Within ωB97M-V//ωB97X-D3(BJ), the splitting of gaseous PdBr⁻ into a neutral palladium atom and a singly charged bromine anion (remark: not checked against measurements) is found to have a dissociation energy at 0 K of 1.10 eV.

the gas-phase dissociation SiCl2(OSiH3)⁺ → SiCl2 + SiH3O⁺ (rearranged) was studied in ωB97M-V//ωB97X-D3(BJ) (remark: not checked against measurements), where its dissociation energy at 0 K equals 2.57 eV.

Within ωB97M-V//ωB97X-D3(BJ), gas-phase bond cleavage in WF$_5$Cl⁻ yielding WF$_4$Cl + F⁻ (remark: not checked against measurements) is found to have a dissociation energy at 0 K of 4.76 eV.

the unimolecular decomposition of the free ZnS cation to S + Zn⁺ was studied in ωB97M-V//ωB97X-D3(BJ) (remark: not checked against measurements), where its dissociation energy at 0 K equals 2.24 eV.

the gas-phase dissociation Cu(thd)⁺ → Cu⁺ + thd (thd: 2,2,6,6-tetramethyl-3,5-heptanedionato) was studied in ωB97M-V//ωB97X-D3(BJ) (remark: not checked against measurements; the double hybrid and the other functionals disagree), where its dissociation energy at 0 K equals 3.64 eV.

SO(OH)$_2$⁻(g, loosely bound complex) → S(OH)$_2$(g) + O⁻(g) (parent molecule: sulfurous acid) was studied in ωB97M-V//ωB97X-D3(BJ) (remark: not checked against measurements), where its dissociation energy at 0 K equals 5.32 eV.

Within ωB97M-V//ωB97X-D3(BJ), gas-phase bond cleavage in YCl$_2$⁻ yielding YCl + Cl⁻ (remark: not checked against measurements) is found to have a dissociation energy at 0 K of 2.87 eV.

formation of separated BCl$_3$⁻ and NH$_3$ from the weakly bound fragment complex BCl$_3$(NH$_3$)⁻ in the gas phase was studied in ωB97M-V//ωB97X-D3(BJ) (remark: not checked against measurements; the ion is at best metastable; a dipole-bound anion wouldn't show in this basis), where its dissociation energy at 0 K equals 0.26 eV.

the gas-phase dissociation GaMe3(NMe3)⁺ → GaMe2(NMe3) + CH3⁺ was studied in ωB97M-V//ωB97X-D3(BJ) (remark: not checked against measurements), where its dissociation energy at 0 K equals 5.45 eV.

the gas-phase dissociation Cu(OAc)⁻ (rearranged) → Cu⁻ + OAc was studied in ωB97M-V//ωB97X-D3(BJ) (remark: not checked against measurements), where its dissociation energy at 0 K equals 3.50 eV.

Within ωB97M-V//ωB97X-D3(BJ), the gas-phase dissociation AsH(iPr)⁺ (rearranged) → AsH + iPr⁺ (remark: not checked against measurements) is found to have a dissociation energy at 0 K of 1.81 eV.

the unimolecular decomposition of the free BaI cation to I + Ba⁺ was studied in ωB97M-V//ωB97X-D3(BJ) (remark: not checked against measurements; the ion may have a lower form), where its dissociation energy at 0 K equals 3.37 eV.

Within ωB97M-V//ωB97X-D3(BJ), the gas-phase dissociation TeH(SiH3)⁻ → Te(SiH3)⁻ + H (remark: not checked against measurements) is found to have a dissociation energy at 0 K of 0.42 eV.

the unimolecular decomposition V(SH)$_4$⁻ → SH + V(SH)$_3$⁻ in vacuum was studied in ωB97M-V//ωB97X-D3(BJ) (remark: not checked against measurements; unsure, as CCSD(T) disagrees), where its dissociation energy at 0 K equals 2.99 eV.

the gas-phase dissociation TeOBr2⁻ → TeOBr⁻ + Br was studied in ωB97M-V//ωB97X-D3(BJ) (remark: not checked against measurements; a ground state's spin is unsure), where its dissociation energy at 0 K equals 2.53 eV.

Within ωB97M-V//ωB97X-D3(BJ), the dissociation of gaseous TiOF$_2$⁺ into TiOF and F⁺ (remark: not checked against measurements) is found to have a dissociation energy at 0 K of 12.14 eV.

the gas-phase dissociation HfCp(NMe2)2⁻ → HfCp(NMe2)⁻ + NMe2 was studied in ωB97M-V//ωB97X-D3(BJ) (remark: not checked against measurements; more diffuse functions might bind the anion more; the ion is at best metastable), where its dissociation energy at 0 K equals 3.59 eV.

Within ωB97M-V//ωB97X-D3(BJ), the gas-phase dissociation nBuSH⁺ → nBu + SH⁺ (parent molecule: 1-butanethiol) (remark: not checked against measurements) is found to have a dissociation energy at 0 K of 4.59 eV.

the gas-phase dissociation SiMe2(OMe)⁺ → SiMe2⁺ + OCH3 was studied in ωB97M-V//ωB97X-D3(BJ) (remark: not checked against measurements), where its dissociation energy at 0 K equals 5.50 eV.

Within ωB97M-V//ωB97X-D3(BJ), the gas-phase dissociation SiCl(NH3)⁺ → Si(NH3) + Cl⁺ (remark: not checked against measurements) is found to have a dissociation energy at 0 K of 11.38 eV.

Within ωB97M-V//ωB97X-D3(BJ), the reaction CH$_2$(SiCl$_3$)$_2$⁺(g) → SiCl$_3$CH$_2$(g) + SiCl$_3$⁺(g) (parent molecule: bis(trichlorosilyl)methane) (remark: not checked against measurements) is found to have a dissociation energy at 0 K of 1.19 eV.

the gas-phase dissociation Te(iPr)Cl⁻ → TeCl⁻ + iPr was studied in ωB97M-V//ωB97X-D3(BJ) (remark: not checked against measurements), where its dissociation energy at 0 K equals 1.28 eV.

Within ωB97M-V//ωB97X-D3(BJ), the NH$_2$⁻ + WF$_4$ fragmentation channel of gas-phase WF$_4$(NH$_2$)⁻ (remark: not checked against measurements) is found to have a dissociation energy at 0 K of 4.46 eV.

Within ωB97M-V//ωB97X-D3(BJ), the gas-phase dissociation Hf(MeCp)(NMe2)2⁺ → Hf(NMe2)2 + MeCp⁺ (remark: not checked against measurements; a ground state's spin is unsure) is found to have a dissociation energy at 0 K of 6.97 eV.

the gas-phase dissociation HfCl(OH)2⁺ → Hf(OH)2⁺ + Cl was studied in ωB97M-V//ωB97X-D3(BJ) (remark: not checked against measurements), where its dissociation energy at 0 K equals 4.83 eV.

the gas-phase dissociation SiCpF3⁻ → SiF3 + Cp⁻ was studied in ωB97M-V//ωB97X-D3(BJ) (remark: not checked against measurements; the ion is at best metastable), where its dissociation energy at 0 K equals 1.43 eV.

Within ωB97M-V//ωB97X-D3(BJ), the gas-phase reaction Li(OAc)⁻ → Li + OAc⁻ (remark: not checked against measurements; more diffuse functions might bind the anion more) is found to have a dissociation energy at 0 K of 2.04 eV.

gas-phase fragmentation of the HfOI$_2$⁻ anion to HfI$_2$⁻ and atomic oxygen was studied in ωB97M-V//ωB97X-D3(BJ) (remark: not checked against measurements), where its dissociation energy at 0 K equals 8.11 eV.

the gas-phase dissociation SiI(OMe)3⁻ → SiI(OMe)2 + OCH3⁻ was studied in ωB97M-V//ωB97X-D3(BJ) (remark: not checked against measurements; the ion is at best metastable), where its dissociation energy at 0 K equals 3.55 eV.

the gas-phase dissociation Al(vinyl)2⁺ → Al(vinyl)⁺ + C2H3 was studied in ωB97M-V//ωB97X-D3(BJ) (remark: not checked against measurements), where its dissociation energy at 0 K equals 3.80 eV.

Within ωB97M-V//ωB97X-D3(BJ), the gas-phase dissociation GeCl3(OSiH3)⁻ → GeCl3 + SiH3O⁻ (remark: not checked against measurements) is found to have a dissociation energy at 0 K of 2.91 eV.

Within ωB97M-V//ωB97X-D3(BJ), the gas-phase dissociation SiMe(OH)3⁺ → Si(OH)3 + CH3⁺ (remark: not checked against measurements) is found to have a dissociation energy at 0 K of 4.02 eV.